* surface decomposition of AlClI2* to AlI2* + Cl* on the Al termination of Ni2Al3(10-11): optB88-vdW//rev-vdW-DF2 (remark: this method puts whole depositions too far uphill) reaction energy for separately adsorbed reactants and products 0.08 eV
* bare InP(110), etch step ClF3(g) → ClF2 (on 2 In) + F (on 1 P) (ClF3 breaking its Cl-F bond), 1.47 nm² cell: r2SCAN+rVV10 (remark: not checked against measurements) reaction energy from the separated reactants to the product -4.86 eV
* elementary step Hf(NH3)F3* → HfF3* + NH3* on HfN(100) with mixed Hf/N termination: rev-vdW-DF2 (remark: this method puts whole depositions too far uphill) reaction energy for separately adsorbed reactants and products -0.14 eV
* Ge(111):H with one H per top Ge, etch step (*Ge)2GeBr2 + Br2(g) → (*Ge)GeBr3 + *GeBr (Br2 breaking the Ge-Ge back bond; once the site has reacted with 1 HBr), lateral cell area of 1.25 nm²: HSE06-D3(BJ)//r2SCAN+rVV10 (remark: not checked against measurements) best-site reaction energy, ΔE_r, with the separated reactants as the zero of energy -0.99 eV
* reaction C6H6* → cyclo[CCHCHCHCHCH]* + H* on Si-terminated Mo5Si3(110): rev-vdW-DF2 (remark: not checked against measurements) reaction energy for separately adsorbed reactants and products -0.29 eV
* elementary step Ti(CH3)Cl2* → TiCl2* + CH3* on Ti5Si3(0001) with mixed Si/Ti termination: r2SCAN+rVV10//rev-vdW-DF2 (remark: this method puts whole depositions too far uphill; run without spin, with rev-vdW-DF2's change with spin added; the program warned about an electronic state) reaction energy for separately adsorbed reactants and products -0.61 eV
* otherwise clean InAs(110) surface, reaction SiH3* → SiH2* + H* (decomposition of an adsorbed fragment; the group's H moves to a surface In atom that is two bonds from its site, and its Si atom bonds to a surface As atom that is bonded to its site) at two bonded surface atoms (In-SiH3 and As-H), 1.57 nm² slab cell: HSE06-D3(BJ)//r2SCAN+rVV10 (remark: not checked against measurements) energy change of the reaction 0.89 eV, energy of reaction to the product, lowest-energy site found 0.69 eV
* loss of the CH3N(CH3)CH2CHN(CH3)CH3 ligand from Ni(CH3N(CH3)CH2CHN(CH3)CH3)* to the Ni(111) surface, leaving Ni*: rev-vdW-DF2 (remark: this method puts whole depositions too far uphill) reaction energy for separately adsorbed reactants and products 0.27 eV
* reaction IrO(EtCp)* → IrO* + (EtCp)* on Ir(100): RPBE//rev-vdW-DF2 (remark: this method puts whole depositions too far uphill; an adsorbate's ring lies on the surface, and has nearly left its metal) reaction energy for separately adsorbed reactants and products -1.59 eV
* CHCCCHCHO* + O* → CHCCCHCO* + OH* on Rh(100): optB88-vdW//rev-vdW-DF2 (remark: not checked against measurements) reaction energy for separately adsorbed reactants and products -0.38 eV
* reaction Al(CH3)3* → Al(CH3)2* + CH3* on Al-terminated RuAl(100) precovered with 2.5 Me-amd per nm², 1.61 nm² cell, Me-amd: N,N'-dimethylacetamidinate: optB88-vdW//rev-vdW-DF2 (remark: this method puts whole depositions too far uphill) reaction energy for separately adsorbed reactants and products 0.08 eV
* amorphous Si2N2O with 1.7 NH2, 3.4 OH and 3.4 NH per nm², etch step (*N)(*O)2Si(NH2) + HF(g) + NH3(g) → (*N)(*O)SiF(NH2) + *OH + NH3(g) (HF breaking the Si-O back bond, with NH3 as the proton's relay), at the Si that starts bonded to O at 1.63, O at 1.64, N at 1.71 and N at 1.72 Å, whose 1.63 Å bond breaks, 1.18 nm² cell: HSE06-D3(BJ)//r2SCAN+rVV10 (remark: not checked against measurements; its edge-sharing tetrahedra may be unusually reactive; one patch of a glass that a learned potential made; one site of one small amorphous model; the surface is metastable, as it has a lower form) reaction energy from separated reactants to separated products -0.22 eV, energy change on forming the adsorbed products from the separated reactants -1.08 eV
* the reaction SiI3OH* → SiI3* + OH* on Si-terminated hexagonal MoSi2(10-11): r2SCAN+rVV10//rev-vdW-DF2 (remark: not checked against measurements; the surface itself rearranges; an adsorbate has partly split) reaction energy for separately adsorbed reactants and products -1.25 eV
* splitting of adsorbed HCO into adsorbed CH and one oxygen adatom on the silicon-terminated (210) face of HfSi (axis lengths b < c < a): RPBE//rev-vdW-DF2 (remark: not checked against measurements) reaction energy for separately adsorbed reactants and products -1.41 eV
* CuCl(110) slab, ligand transfer Cl* + Hdmae → dmae* + HCl (dmae = 2-dimethylaminoethoxide), which hands dmae to a top Cu atom (originally bonded to 3 Cl), lateral cell area of 1.60 nm²: rev-vdW-DF2//r2SCAN+rVV10 (remark: not checked against measurements; the product has a lower form; the whole slab distorted, so it may not be the real surface) reaction energy from the separated reactants to the separated products 1.01 eV, product desorption energy 0.42 eV
* CH3N(CH)CH* → CH3NCH* + CH* on Pt(111): rev-vdW-DF2 (remark: not checked against measurements) reaction energy for separately adsorbed reactants and products -0.45 eV